| crystal | space group | system | functional | remark | result |
|---|---|---|---|---|---|
| TiO2 | I4_1/amd, No. 141 | anatase-type lattice, tensile strain along [110] under uniaxial stress, other stresses relaxed | r2SCAN meta-GGA | past the first instability in r2SCAN | strain energy (at 22.5% tensile strain) 287.5 meV/atom; strain energy (at 25% tensile strain) 346.6 meV/atom; strain energy (at 27.5% tensile strain) 408.8 meV/atom; strain energy (at 30% tensile strain) 473.6 meV/atom; strain energy (at 32.5% tensile strain) 540.4 meV/atom; strain energy (at 35% tensile strain) 608.7 meV/atom |
| Mo3Al | Pm-3n, No. 223 | Cr3Si prototype, [111] tensile loading, all other stresses zero | r2SCAN meta-GGA | - | strain energy (at 15% tensile strain) 235.1 meV/atom; strain energy (at 17.5% tensile strain) 303.6 meV/atom; strain energy (at 20% tensile strain) 375.2 meV/atom; strain energy (at 22.5% tensile strain) 447.5 meV/atom; strain energy (at 25% tensile strain) 518.0 meV/atom |
| Al3Sc | Pm-3m | L12 structure, in shear on (001) along [100], other stresses relaxed | r2SCAN meta-GGA | past the first instability in r2SCAN | strain energy (at 24.5% shear strain) 179.7 meV/atom; strain energy (at 28% shear strain) 217.5 meV/atom; strain energy (at 29.8% shear strain) 235.9 meV/atom |
| GaP | F-43m, No. 216 | fully relaxed (111)[1-10] shear deformation | r2SCAN meta-GGA | - | strain energy (at 1.4% shear strain) 0.6 meV/atom; strain energy (at 3.5% shear strain) 3.7 meV/atom; strain energy (at 7% shear strain) 14.7 meV/atom; strain energy (at 10.5% shear strain) 32.8 meV/atom; strain energy (at 14% shear strain) 57.2 meV/atom; strain energy (at 17.5% shear strain) 87.6 meV/atom |
| Ru | P63/mmc | ordered alloy with Al on 1 of 16 Ru sites, neutral Ru15Al cell of symmetry P-6m2, in tension along [0001], other stresses relaxed | r2SCAN meta-GGA | run without spin, though a magnetic state lies lower at the highest stress | strain energy (at 15% tensile strain) 299.2 meV/atom; strain energy (at 17.5% tensile strain) 363.2 meV/atom |
| CuI | F-43m, No. 216 | fully relaxed (111)[1-10] shear deformation | r2SCAN meta-GGA | - | strain energy (at 21% shear strain) 41.1 meV/atom; strain energy (at 24.5% shear strain) 54.7 meV/atom; strain energy (at 28% shear strain) 69.7 meV/atom; strain energy (at 31.5% shear strain) 85.5 meV/atom; strain energy (at 35% shear strain) 102.0 meV/atom; strain energy (at 38.5% shear strain) 118.8 meV/atom |
| BAs | F-43m, No. 216 | fully relaxed (111)[1-10] shear deformation | r2SCAN meta-GGA | - | strain energy (at 21% shear strain) 208.8 meV/atom; strain energy (at 24.5% shear strain) 273.0 meV/atom; strain energy (at 28% shear strain) 341.1 meV/atom; strain energy (at 31.5% shear strain) 409.8 meV/atom; strain energy (at 35% shear strain) 478.1 meV/atom; strain energy (at 38.5% shear strain) 541.5 meV/atom |
| Ti5Si3 | P6_3/mcm, No. 193 | Mn5Si3 prototype, [10-10] tensile loading, all other stresses zero | r2SCAN meta-GGA | past the first instability in r2SCAN | strain energy (at 20% tensile strain) 333.1 meV/atom; strain energy (at 22.5% tensile strain) 399.2 meV/atom; strain energy (at 25% tensile strain) 466.4 meV/atom; strain energy (at 27.5% tensile strain) 533.2 meV/atom; strain energy (at 30% tensile strain) 562.7 meV/atom |
| NiSi2 | Fm-3m, No. 225 | cubic fluorite phase, [100] tensile loading, zero lateral and shear stresses | r2SCAN meta-GGA | - | strain energy (at 1% tensile strain) 0.4 meV/atom; strain energy (at 2.5% tensile strain) 2.2 meV/atom; strain energy (at 5% tensile strain) 9.0 meV/atom; strain energy (at 7.5% tensile strain) 20.3 meV/atom; strain energy (at 10% tensile strain) 36.7 meV/atom; strain energy (at 12.5% tensile strain) 57.2 meV/atom |
| NbN | Fm-3m, No. 225 | (111) equi-biaxial tensile straining with free Poisson relaxation perpendicular to the plane | r2SCAN meta-GGA | in r2SCAN the structure is unstable, or nearly so, even before it's strained | strain energy (at 12% biaxial strain) 322.7 meV/atom; strain energy (at 12.9% biaxial strain) 364.4 meV/atom; strain energy (at 14% biaxial strain) 412.7 meV/atom; strain energy (at 16% biaxial strain) 486.4 meV/atom |
| CdTe | F-43m, No. 216 | fully relaxed (111)[-1-12] shear deformation | r2SCAN meta-GGA | past the first instability in r2SCAN | strain energy (at 28% shear strain) 112.3 meV/atom; strain energy (at 31.5% shear strain) 143.3 meV/atom; strain energy (at 35% shear strain) 176.4 meV/atom; strain energy (at 38.5% shear strain) 210.9 meV/atom; strain energy (at 40.2% shear strain) 228.1 meV/atom; strain energy (at 42% shear strain) 243.9 meV/atom |
| W | Im-3m, No. 229 | ordered alloy with Bi on 1 of 16 W sites, W15Bi cell in Pm-3m, no net charge, uniaxial-stress tension in [100], other stress components zero | r2SCAN meta-GGA | - | strain energy (at 15% tensile strain) 227.3 meV/atom; strain energy (at 17.5% tensile strain) 279.9 meV/atom; strain energy (at 20% tensile strain) 329.0 meV/atom |
| Cu3Sn | Pmmn, No. 59 | Strukturbericht D0_a, b < c < a setting, shearing along [010] on (001), other stresses held at zero | r2SCAN meta-GGA | - | strain energy (at 14% shear strain) 41.2 meV/atom; strain energy (at 17.5% shear strain) 48.1 meV/atom |
| CdS | P63mc | wurtzite structure, in shear on (10-10) along [-12-10], other stresses relaxed | r2SCAN meta-GGA | - | strain energy (at 1.4% shear strain) 0.3 meV/atom; strain energy (at 3.5% shear strain) 1.6 meV/atom; strain energy (at 7% shear strain) 6.2 meV/atom; strain energy (at 10.5% shear strain) 13.7 meV/atom; strain energy (at 14% shear strain) 23.8 meV/atom; strain energy (at 17.5% shear strain) 35.8 meV/atom |
| BaTiO3 | P4mm, No. 99 | tetragonal perovskite cell, (010) plane sheared in [101], only that shear stress nonzero | r2SCAN meta-GGA | in r2SCAN the structure is unstable, or nearly so, even before it's strained; the structure may change to another form before the highest stress | strain energy (at 15.8% shear strain) 77.8 meV/atom; strain energy (at 17.5% shear strain) 92.1 meV/atom; strain energy (at 19.2% shear strain) 106.3 meV/atom; strain energy (at 21% shear strain) 120.3 meV/atom; strain energy (at 24.5% shear strain) 147.9 meV/atom; strain energy (at 28% shear strain) 176.1 meV/atom |
| Ge | Fd-3m, No. 227 | ordered alloy with Si on 1 of 16 Ge sites, charge-neutral Ge15Si cell with R3m symmetry, under [111] uniaxial tensile stress, remaining stresses zero | r2SCAN meta-GGA | - | strain energy (at 1% tensile strain) 1.1 meV/atom; strain energy (at 2.5% tensile strain) 6.8 meV/atom; strain energy (at 5% tensile strain) 26.0 meV/atom; strain energy (at 7.5% tensile strain) 55.4 meV/atom; strain energy (at 10% tensile strain) 93.1 meV/atom; strain energy (at 12.5% tensile strain) 137.7 meV/atom |
| Co | P6_3/mmc, No. 194 | fully relaxed (10-10)[-12-10] shear deformation | DFT (PBEsol) | - | strain energy (at 17.5% shear strain) 76.0 meV/atom |
| CoAl | Pm-3m, No. 221 | under uniaxial strain perpendicular to (100), in-plane lattice parameters fixed | r2SCAN meta-GGA | run without spin, though a magnetic state lies lower at the highest stress | strain energy (at 1.2% tensile strain) 1.5 meV/atom; strain energy (at 3% tensile strain) 9.4 meV/atom; strain energy (at 6% tensile strain) 34.8 meV/atom; strain energy (at 9% tensile strain) 72.3 meV/atom; strain energy (at 12% tensile strain) 119.2 meV/atom; strain energy (at 15% tensile strain) 173.9 meV/atom |
| TiSi2 | Cmcm | C49 structure, axes a < c < b, in tension along [001], other stresses relaxed | r2SCAN meta-GGA | - | strain energy (at 1% tensile strain) 1.2 meV/atom; strain energy (at 2.5% tensile strain) 7.6 meV/atom; strain energy (at 5% tensile strain) 29.5 meV/atom; strain energy (at 7.5% tensile strain) 63.7 meV/atom; strain energy (at 10% tensile strain) 106.6 meV/atom; strain energy (at 12.5% tensile strain) 155.0 meV/atom |
| Si | P6_3/mmc, No. 194 | hexagonal-diamond structure, in shear on (0001) along [1-100], other stresses relaxed | r2SCAN meta-GGA | - | strain energy (at 1.4% shear strain) 0.7 meV/atom; strain energy (at 3.5% shear strain) 4.2 meV/atom; strain energy (at 7% shear strain) 16.6 meV/atom; strain energy (at 10.5% shear strain) 37.2 meV/atom; strain energy (at 14% shear strain) 65.6 meV/atom; strain energy (at 17.5% shear strain) 101.0 meV/atom |
| Mo | Im-3m, No. 229 | ordered alloy with Ir on 1 of 16 Mo sites, Mo15Ir cell in Pm-3m, no net charge, uniaxial-stress tension in [100], other stress components zero | r2SCAN meta-GGA | - | strain energy (at 1% tensile strain) 1.7 meV/atom; strain energy (at 2.5% tensile strain) 10.4 meV/atom; strain energy (at 5% tensile strain) 39.5 meV/atom; strain energy (at 7.5% tensile strain) 83.0 meV/atom; strain energy (at 10% tensile strain) 136.1 meV/atom; strain energy (at 11.2% tensile strain) 164.6 meV/atom |
| SiC | F-43m, No. 216 | under uniaxial tension along [210], all other stress components relaxed | r2SCAN meta-GGA | - | strain energy (at 15% tensile strain) 262.9 meV/atom; strain energy (at 17.5% tensile strain) 343.6 meV/atom; strain energy (at 20% tensile strain) 429.6 meV/atom; strain energy (at 22.5% tensile strain) 518.8 meV/atom; strain energy (at 25% tensile strain) 609.3 meV/atom; strain energy (at 27.5% tensile strain) 699.7 meV/atom |
| TiAl | P4/mmm | L10 structure, in biaxial tension in (001), equal strains in the plane, free along its normal | r2SCAN meta-GGA | run without spin, though a magnetic state lies lower at the highest stress | strain energy (at 0.8% biaxial strain) 1.3 meV/atom; strain energy (at 2% biaxial strain) 7.4 meV/atom; strain energy (at 4% biaxial strain) 26.6 meV/atom; strain energy (at 6% biaxial strain) 54.3 meV/atom |
| ZnO | P6_3mc, No. 186 | B4 structure, compression ∥ [0001], uniaxial stress state | r2SCAN meta-GGA | - | strain energy (at 10% compressive strain) 39.7 meV/atom; strain energy (at 12% compressive strain) 50.7 meV/atom |
| NbAl3 | I4/mmm | D022 structure, in shear on (110) along [1-11], other stresses relaxed | r2SCAN meta-GGA | - | strain energy (at 1.4% shear strain) 1.0 meV/atom; strain energy (at 3.5% shear strain) 6.3 meV/atom; strain energy (at 7% shear strain) 24.7 meV/atom; strain energy (at 10.5% shear strain) 54.7 meV/atom; strain energy (at 14% shear strain) 94.6 meV/atom; strain energy (at 17.5% shear strain) 142.2 meV/atom |
| ZrO2 | Pca2_1, No. 29 | polar orthorhombic, axes b < c < a, shear on the (001) plane along [010], other stress components relaxed | r2SCAN meta-GGA | - | strain energy (at 9.6% shear strain) 27.1 meV/atom |
| BN | P6_3mc, No. 186 | wurtzite phase, under pure shear stress on the (0001) plane in the [1-100] direction | r2SCAN meta-GGA | past the first instability in r2SCAN | strain energy (at 28% shear strain) 442.5 meV/atom; strain energy (at 31.5% shear strain) 536.0 meV/atom; strain energy (at 32.4% shear strain) 559.1 meV/atom |
| AuSn | P6_3/mmc, No. 194 | NiAs-type, (0001)[2-1-10] shear, other stress components relaxed | r2SCAN meta-GGA | - | strain energy (at 1.4% shear strain) 0.4 meV/atom; strain energy (at 3.5% shear strain) 2.4 meV/atom; strain energy (at 7% shear strain) 9.2 meV/atom; strain energy (at 10.5% shear strain) 20.1 meV/atom; strain energy (at 14% shear strain) 34.8 meV/atom |
| ZrS2 | P-3m1, No. 164 | 1T polytype, shearing of (0001) planes in the [2-1-10] direction, other stresses allowed to relax | r²SCAN+rVV10 | the indices depend on the axes' setting, which may be turned 180° about c from the usual one | strain energy (at 1.4% shear strain) 0.1 meV/atom; strain energy (at 3.5% shear strain) 0.8 meV/atom; strain energy (at 5.2% shear strain) 1.8 meV/atom; strain energy (at 6.1% shear strain) 2.3 meV/atom; strain energy (at 7% shear strain) 2.9 meV/atom; strain energy (at 8.7% shear strain) 4.1 meV/atom |